Crystal	Symmetry	Case	Functional	Bulk modulus K [GPa]	experimental value
Y3CuAg2Mg3	No. 189	-	PET-MAD-S 1.6 (machine-learned potential)	55	-
Mg2DyIn3	No. 65	-	MACE-MPA-0 (machine-learned potential)	49	-
Rb4ZrTiAs4	No. 23	fixed Rb4ZrTiSb4 cell	PET-OMat-S (machine-learned potential)	5	-
CoPt7	No. 139	-	PET-OMat-S (machine-learned potential)	222	-
Pd7Tl	Fm-3m	-	PET-MAD-S 1.6 (machine-learned potential)	152	-
InVO4	Cmcm	-	GGA-PBEsol	82	bulk modulus 69 GPa (CrVO4-type)
PbHSeBr	No. 186	-	GGA-PBEsol	16	-
CrMo7	No. 123	-	PET-OMat-S (machine-learned potential)	242	-
L12 Ni3Ge	Pm-3m	-	PET-OMat-S (machine-learned potential)	190	-
La6In2SnGe	F222	-	SevenNet-0 (machine-learned potential)	34	-
ReMoO6	P4/mmm	-	SevenNet-l3i5 (machine-learned potential)	211	-
GePtS3Se	Pm	-	rev-vdW-DF2	43	-
K4AuH3	No. 69	-	SevenNet-0 (machine-learned potential)	13	-
MgAu5P	No. 123	-	PET-OMat-S (machine-learned potential)	108	-
W2Co3Al	P4/mmm	-	PET-OMat-S (machine-learned potential)	235	-
C4H6N2S2Pb	No. 59	-	rVV10	13	-
InAlTe2	No. 140	-	PET-OMAD-S (machine-learned potential)	26	-
ThRhSb	F-43m	-	GGA-PBEsol	125	-
CsScHgF6	No. 149	-	SevenNet-0 (machine-learned potential)	22	-
Sc2Cu2GeSiSb2	No. 115	-	HSE	85	-
ScRe5	C2/m	-	MACE-MPA-0 (machine-learned potential)	325	-
CaAgTeCl	R-3m	-	PET-MAD-S 1.6+D3(BJ) (machine-learned potential)	47	-
Pb4BeS4Te	I4/m	-	MACE-MPA-0 (machine-learned potential)	32	-
Ge2C	No. 20	-	r²SCAN	113	-